GaAuTeSe (space group I212121, orthorhombic) | LDA (remark: doubtful: it includes the strain energy of another functional's geometry) | energy of mixing from AuGaTe2 and AuGaSe2 in the I-42d structure 21.93 meV/atom